First-principles data

- 4H-SiC, substitutional P on the C site paired with O at an interstitial site, 4H, q = -1, C site (4 × Si at 1.89 Å): DFT (r2SCAN) (remark: such values missed their lab check) initial-state C 1s binding-energy shift from the perfect crystal (mean over 2 atoms 1.9 Å from the defect's centre) -1.11 eV, initial-state C 1s binding-energy shift from the perfect crystal (one atom 2.0 Å from the defect's centre) -0.62 eV, initial-state C 1s binding-energy shift from the perfect crystal (one atom 3.7 Å from the defect's centre, the lower in value of 2 sorts there) -1.28 eV, initial-state C 1s binding-energy shift from the perfect crystal (mean over 2 atoms 3.7 Å from the defect's centre, the higher in value of 2 sorts there) -0.77 eV, initial-state C 1s binding-energy shift from the perfect crystal (one atom 4.7 Å from the defect's centre) -0.65 eV